{"compound": "Sr6TiO8", "space_group": "Fm-3m", "system": "O vacancy, site 24e at 0.2 0 0", "method": "r2SCAN with HSE06 band edges", "remark": "further charges may be stable", "unpaired electrons (charge +2)": 0.00, "unpaired electrons (charge +1)": 1, "unpaired electrons (charge 0)": 0.00}
{"compound": "Ca2HfZrO6", "space_group": "P21/c", "system": "Al on Hf's site", "method": "r2SCAN with HSE06 band edges", "remark": "further charges may be stable", "unpaired electrons (charge +2)": 1, "unpaired electrons (charge 0)": 1, "unpaired electrons (charge -1)": 0.00}
{"compound": "Cd₂ZnTe₂Se", "space_group": "Cmc2₁", "system": "Mn replacing Zn", "method": "r2SCAN+rVV10 with HSE06 band edges", "remark": "further charges may be stable", "unpaired electrons (charge 0)": 5}
{"compound": "Sr₃Ge₂B₆O₁₆", "space_group": "P1̄", "system": "Li replacing Sr, site 1a at 0 0 0", "method": "r2SCAN with HSE06 band edges", "remark": "further charges may be stable", "unpaired electrons (charge 0)": 1, "unpaired electrons (charge -1)": 0.00}
{"compound": "BaMg3TiN4", "space_group": "Cm", "system": "Mg vacancy, site 2a at 0.37 0 0.19", "method": "r2SCAN with HSE06 band edges", "remark": "further charges may be stable", "unpaired electrons (charge +4)": 0.00, "unpaired electrons (charge -1)": 1, "unpaired electrons (charge -2)": 0.00}
{"compound": "BaBi₂B₄O₁₀", "space_group": "P2₁/c", "system": "native O interstitial", "method": "r2SCAN with HSE06 band edges", "unpaired electrons (charge +2)": 0.00, "unpaired electrons (charge +1)": 1, "unpaired electrons (charge 0)": 0.00, "unpaired electrons (charge -2)": 0.00}
{"compound": "C₁₅H₁₅NO₈", "space_group": "P1̄", "system": "Cl replacing O, site 2i at 0.24 0.18 0.46", "method": "r2SCAN+rVV10 with HSE06 band edges", "unpaired electrons (charge +1)": 0.00, "unpaired electrons (charge 0)": 1, "unpaired electrons (charge -1)": 0.00}
{"compound": "Cs2TeI6", "space_group": "Fm-3m", "system": "Cs vacancy", "method": "r2SCAN+rVV10 with HSE06 band edges", "remark": "further charges may be stable", "unpaired electrons (charge 0)": 1, "unpaired electrons (charge -1)": 0.00}
{"compound": "diamond-cubic Ge", "space_group": "Fd-3m", "system": "interstitial Co", "method": "r2SCAN with HSE06 band edges", "unpaired electrons (charge +1)": 2, "unpaired electrons (charge 0)": 1}
{"compound": "Cu₂InAlS₄", "space_group": "I4̄", "system": "Co replacing Cu, site 2a at 0 0 0", "method": "r2SCAN with HSE06 band edges", "remark": "further charges may be stable", "unpaired electrons (charge +1)": 3, "unpaired electrons (charge 0)": 2}
{"compound": "Ag₂CdSnSe₂S₂", "space_group": "Fmm2", "system": "Sb replacing Sn", "method": "r2SCAN+rVV10 with HSE06 band edges", "unpaired electrons (charge +1)": 0.00, "unpaired electrons (charge 0)": 1}
{"compound": "In₃PO₄", "space_group": "P6₃", "system": "N replacing O, site 2b at 1/3 2/3 0.19", "method": "r2SCAN with HSE06 band edges", "unpaired electrons (charge 0)": 1, "unpaired electrons (charge -1)": 0.00}
{"compound": "WMoS4", "space_group": "Cmm2", "system": "F on S's site, site 4e at 0 0.12 0.33", "method": "r2SCAN+rVV10 with HSE06 band edges", "unpaired electrons (charge +1)": 0.00, "unpaired electrons (charge 0)": 1, "unpaired electrons (charge -1)": 0.00}
{"compound": "ordered Mg₀.₈Cd₀.₂S", "space_group": "I4̄m2", "system": "Cr replacing Mg, site 4e at 0 0 0.4", "method": "r2SCAN with HSE06 band edges", "unpaired electrons (charge +2)": 2, "unpaired electrons (charge +1)": 3, "unpaired electrons (charge 0)": 4, "unpaired electrons (charge -1)": 5}
{"compound": "rubidium tetrabromoaurate (RbAuBr₄)", "space_group": "P2₁/c", "system": "Ba replacing Rb", "method": "r2SCAN+rVV10 with HSE06 band edges", "remark": "further charges may be stable", "unpaired electrons (charge +1)": 0.00, "unpaired electrons (charge 0)": 1}
{"compound": "Ba₂ZnBi₂", "space_group": "Ibam", "system": "vanadium replacing Zn", "method": "r2SCAN+rVV10 with HSE06 band edges", "unpaired electrons (charge +1)": 2, "unpaired electrons (charge 0)": 3}